crystal  symmetry  functional  wavenumber ν̃ of the most intense IR line [cm-1]  integrated molar absorption coefficient of the strongest IR band [km/mol]  total integrated IR intensity [km/mol]  frequency of the highest polar LO mode [cm-1]
tetragonal LiGdCl4  No. 88  r²SCAN and HSE06  335  585  1480  394
rhombohedral Ti2Ru3As2  No. 160  r²SCAN  238  2008  8040  332
triclinic CoSb2F12  No. 2  r²SCAN+U+rVV10 and HSE06  584  432  2941  725
orthorhombic BaAu2P4  No. 70  r²SCAN  305  151  562  430
rhombohedral HgGa2Se2  No. 166  r²SCAN+rVV10 and r²SCAN  213  556  608  246
orthorhombic Bi2SeS2  No. 71  r²SCAN+rVV10 and r²SCAN  68  2894  6119  263
Ru2O3F3  R-3  PBEsol+U  742  3298  9740  870
Hf2TiS6  C2/m  r²SCAN+rVV10 and r²SCAN  137  2405  7957  363
double perovskite Sr2EuSbO6  -  r²SCAN and HSE06  351  1021  7961  706
monoclinic CaLaMgNbO6  No. 8  r²SCAN  277  1623  10642  775
monoclinic Mg4ZnO5  No. 12  r²SCAN  392  1188  6066  693
beta-K2SO4-type Rb2CoCl4  -  r²SCAN+U+rVV10 and HSE06  321  126  638  347
rhombohedral SrMn(BO3)2  No. 148  r²SCAN+U and HSE06  1195  8006  11711  1379
Ca2MnZrO6  P21/c  r²SCAN+U and HSE06  534  1622  13815  769
orthorhombic SnO  No. 19  r²SCAN  438  521  2015  612
orthorhombic Ba2SnS4  No. 40  r²SCAN+rVV10 and r²SCAN  228  292  2110  367
monoclinic KLa2NbO6  No. 12  r²SCAN  280  872  8689  839
rhombohedral YInSe2  No. 160  r²SCAN+rVV10 and r²SCAN  149  798  1433  232
tetragonal Mg3Hg2Se5  No. 119  r²SCAN+rVV10 and r²SCAN  284  745  2614  329
trigonal CaAg2Te2  No. 164  r²SCAN+rVV10 and r²SCAN  159  488  865  211
monoclinic Ba2Sn3O8  No. 12  r²SCAN  349  1760  8005  634
Rb3V2Br9  P63/mmc  r²SCAN+U+rVV10 and HSE06  276  839  1583  301
rhombohedral RbPrSe2  No. 166  r²SCAN+rVV10 and r²SCAN  121  691  838  198
tetragonal CsLiBr2  No. 129  r²SCAN+rVV10 and r²SCAN  197  426  661  374
tetragonal Ba2TaVO6  No. 139  r²SCAN+U and HSE06  225  6027  13254  711
monoclinic Zr2Se3S3  No. 6  r²SCAN+rVV10 and r²SCAN  237  521  1604  530
SrCaTe2  R-3m  r²SCAN+rVV10 and r²SCAN  153  494  844  217
rhombohedral SrCaF4  No. 166  r²SCAN  216  760  1460  443
orthorhombic AsPS3  No. 46  r²SCAN+rVV10 and r²SCAN  474  382  1056  688
Ba2Ho(BO3)2Cl  P21/m  r²SCAN  1183  1993  8619  1401
monoclinic Y5Nb2O12  No. 12  r²SCAN and HSE06  257  2049  19011  759
orthorhombic K2PO3F  No. 62  r²SCAN  1171  681  2457  1231